Computed values

La2Mo2O7 in Pnnm, #58 / r2SCAN+U / net magnetization 0.00 Bohr magnetons per atom
ZrNiZn4 in Cmcm, #63 / DFT-r2SCAN / net magnetization 0.00 Bohr magnetons per atom
ScCrTeO6 in P-31c, #163 / DFT-HSE06 / net magnetization 0.00 Bohr magnetons per atom
Mn3Sn in Fm-3m, #225 / DFT-r2SCAN / net magnetization 0.84 Bohr magnetons per atom
CaSbO2I in Cmcm, #63 / r2SCANh / net magnetization 0.00 Bohr magnetons per atom
CdZnSi2As4 in I-4 / r2SCAN+rVV10 / net magnetization 0.00 Bohr magnetons per atom
ordered Mg0.25Zn0.75S in P-43m, #215 / DFT-HSE06 / net magnetization 0.00 Bohr magnetons per atom
Sc2SnSb in Cmcm, #63 / DFT-r2SCAN / net magnetization 0.00 Bohr magnetons per atom